- Nb diffusion along the Σ7 (21-30)[0001] symmetric tilt grain boundary in hcp Ru: DFT-PBEsol (remark: the same calculation in r2SCAN missed its lab check) migration energy of the Nb–vacancy pair on Ru sites along [0001] 2.53 eV, migration energy of the Nb–vacancy pair on Ru sites along [4$\bar{5}$10] 3.12 eV